First-principles data

Formula & Symmetry & Case & Theory & Remark & Lattice thermal conductivity at 200 K [W/(m K)] & Lattice thermal conductivity at 400 K [W/(m K)] & Lattice thermal conductivity at 600 K [W/(m K)] \\
\hline
zinc telluride & - & point defect Mg_Zn, neutral, 1e20 defects/cm³ & PBEsol (partly with r2SCAN force constants) + T-matrix and Boltzmann transport & the same calculation in r2SCAN missed its lab check; the change in the bonds probably reaches beyond the atoms calculated & 26.6 & 12.8 & 7.80 \\
beta-gallia & - & point defect Be_Ga, tetrahedral Ga site, charge +1, no free-carrier scattering, 1e20 defects/cm³, averaged over directions & r2SCAN + T-matrix and Boltzmann transport & this method missed its lab check on dopants that give free carriers; the defect's scattering is probably a little low & 20.7 & 10.8 & 7.46 \\
4H-carborundum & #186 & point defect Nᵢ, 4H polytype, charge -1, no free-carrier scattering, 1e20 defects/cm³, averaged over directions & PBEsol (partly with r2SCAN force constants) + T-matrix and Boltzmann transport & the same calculation in r2SCAN missed its lab check on dopants that give free carriers; the defect's scattering is probably a little low; from a small supercell, whose images affect the defect strongly & 238 & 123 & 87.0 \\
α-aluminium oxide & - & point defect Cᵢ, charge -2, no free-carrier scattering, 1e20 defects/cm³, averaged over directions & PBEsol (partly with r2SCAN force constants) + T-matrix and Boltzmann transport & the same calculation in r2SCAN missed its lab check on dopants that give free carriers; the defect's scattering is probably a little low & 40.0 & 19.5 & 13.5 \\
C & Fd-3m & I on C's site, charge +2, 1 unpaired electron, no free-carrier scattering, 1e20 defects/cm³ & r2SCAN + T-matrix and Boltzmann transport & this method missed its lab check on dopants that give free carriers; leaves out scattering by the defect's spin or reorientation & 430 & 316 & 308 \\
aluminium nitride & - & point defect Ru_Al, charge -2, 3 unpaired electrons, no free-carrier scattering, 1e20 defects/cm³, averaged over directions & HSE06 (partly with r2SCAN force constants) + T-matrix and Boltzmann transport & the same calculation in r2SCAN missed its lab check on dopants that give free carriers; the defect's scattering is probably a little low; leaves out scattering by the defect's spin or reorientation & 145 & 90.7 & 68.2 \\
gallium monophosphide & - & point defect Alᵢ, charge +1, no free-carrier scattering, 1e20 defects/cm³ & r2SCAN + T-matrix and Boltzmann transport & this method missed its lab check on dopants that give free carriers; the defect's scattering is probably a little low; may not be converged in the phonon mesh & 47.4 & 25.7 & 18.5 \\
indium monophosphide & - & point defect Cr_In, neutral, 3 unpaired electrons, 1e20 defects/cm³ & HSE06 (partly with r2SCAN force constants) + T-matrix and Boltzmann transport & the same calculation in r2SCAN missed its lab check; leaves out scattering by the defect's spin or reorientation; rough, as its electronic state depends on the k-points; rough, as an atom is too loosely held to be harmonic & 11.6 & 9.17 & 7.40 \\
monoclinic HfO2 & P21/c & P on O's site, threefold O site, charge +1, P relaxed off the site, like an interstitial beside a vacancy, no free-carrier scattering, 1e20 defects/cm³, averaged over directions & r2SCAN + T-matrix and Boltzmann transport & this method missed its lab check on dopants that give free carriers; the defect's scattering is probably a little low; the host's anharmonic force constants fit less well than usual & 14.4 & 7.88 & 5.61 \\
gallium monoarsenide & - & point defect Ptᵢ, neutral, 1e20 defects/cm³ & r2SCAN + T-matrix and Boltzmann transport & this method missed its lab check; rough, as an atom is too loosely held to be harmonic & 20.1 & 13.7 & 10.3 \\
gallium mononitride & - & point defect Nb_Ga, charge +1, 1 unpaired electron, no free-carrier scattering, 1e20 defects/cm³, averaged over directions & PBEsol (partly with r2SCAN force constants) + T-matrix and Boltzmann transport & the same calculation in r2SCAN missed its lab check on dopants that give free carriers; the defect's scattering is probably a little low; leaves out scattering by the defect's spin or reorientation; from a small supercell, whose images affect the defect strongly; sensitive to a small gap between the defect's levels & 141 & 84.0 & 61.1 \\
IGZO & #160 & point defect K_In, ordered model, charge -2, no free-carrier scattering, 1e20 defects/cm³, averaged over directions & r2SCAN + T-matrix and Boltzmann transport & this method missed its lab check on dopants that give free carriers; the defect's scattering is probably a little low; the real, disordered material conducts heat much less well & 33.7 & 15.1 & 9.73 \\
zinc-blende GeSi & F-43m & Ag on Ge's site, ordered model, charge -1, no free-carrier scattering, 1e20 defects/cm³ & r2SCAN + T-matrix and Boltzmann transport & this method missed its lab check on dopants that give free carriers; rough, as its electronic state depends on the k-points; the real, disordered material conducts heat much less well; sensitive to a small gap between the defect's levels & 40.6 & 25.7 & 20.1 \\
c-indium sesquioxide & - & point defect Bi_In, C2-symmetric In site, charge +2, no free-carrier scattering, 1e20 defects/cm³ & PBEsol (partly with r2SCAN force constants) + T-matrix and Boltzmann transport & the same calculation in r2SCAN missed its lab check on dopants that give free carriers; the defect's scattering is probably a little low & 19.0 & 8.62 & 5.83 \\
cubic BP & - & Cu atom occupying a B lattice site, charge state -2, free-carrier scattering neglected, defect concentration 1 × 10²⁰ cm⁻³ & r2SCAN + T-matrix and Boltzmann transport & this method missed its lab check on dopants that give free carriers & 252 & 121 & 86.6 \\
indium monoarsenide & - & point defect La_In, neutral, 1e20 defects/cm³ & HSE06 (partly with r2SCAN force constants) + T-matrix and Boltzmann transport & the same calculation in r2SCAN missed its lab check; from a small supercell, whose images affect the defect strongly & 15.7 & 8.95 & 6.31 \\